manganese(II) metaphosphate (MnP2O6) [C2/c]; r²SCAN+U; elastic tensor component C44 52.6 GPa; elastic tensor component C55 29.8 GPa; elastic tensor component C66 30.4 GPa; elastic tensor component C15 3.3 GPa; elastic tensor component C25 -5.5 GPa; elastic tensor component C35 -1.3 GPa
ScTa3C4 [Cmmm]; r²SCAN; elastic tensor component C44 201 GPa; elastic tensor component C55 259 GPa; elastic tensor component C66 200 GPa
RbAg2AsSe4 [I222]; r²SCAN+rVV10; m_e* along c 0.62 mₑ; electron effective mass along a 0.73 mₑ; effective electron mass in the b direction 0.78 mₑ
C10H18Cl4CuN4 [P-1]; r²SCAN+rVV10; splitting between the top valence band and the next same-spin band 0.00 eV; energy offset to the valence-band maximum of the other spin channel 0.04 eV